Calculated properties

- La3CuO2S3 in Pnma, at 300 K: r2SCAN 50% thermal conductivity accumulation frequency at 100 nm grain size 55 1/cm, 90% thermal conductivity accumulation frequency at 100 nm grain size 156 1/cm
- orthorhombic BaAgScTe3 (barium silver scandium telluride) in Cmcm, #63, 300 K: r2SCAN+rVV10 50% thermal conductivity accumulation frequency at 100 nm grain size 38 1/cm, 90% thermal conductivity accumulation frequency at 100 nm grain size 140 1/cm
- orthorhombic Ho2SiO4S in Pbcm, #57, 300 K: r2SCAN 50% thermal conductivity accumulation frequency at 100 nm grain size 75 1/cm, 90% thermal conductivity accumulation frequency at 100 nm grain size 285 1/cm
- trigonal barium zinc tantalate in P-3m1, #164, 300 K: r2SCAN 50% thermal conductivity accumulation frequency at 100 nm grain size 109 1/cm, 90% thermal conductivity accumulation frequency at 100 nm grain size 353 1/cm
- CuZn2GaS4 in I-42m, at 300 K: r2SCAN 50% thermal conductivity accumulation frequency at 100 nm grain size 61 1/cm, 90% thermal conductivity accumulation frequency at 100 nm grain size 133 1/cm
- Zn2TeSe in Cm, at 600 K: r2SCAN+rVV10 50% thermal conductivity accumulation frequency at 100 nm grain size 49 1/cm, 90% thermal conductivity accumulation frequency at 100 nm grain size 101 1/cm
- hexagonal magnesium boron nitride in P6_3/m, #176, 600 K: r2SCAN 50% thermal conductivity accumulation frequency at 100 nm grain size 146 1/cm, 90% thermal conductivity accumulation frequency at 100 nm grain size 329 1/cm
- K3ZrIr2O9 in P63/mmc, at 600 K: r2SCAN 50% thermal conductivity accumulation frequency at 100 nm grain size 68 1/cm, 90% thermal conductivity accumulation frequency at 100 nm grain size 204 1/cm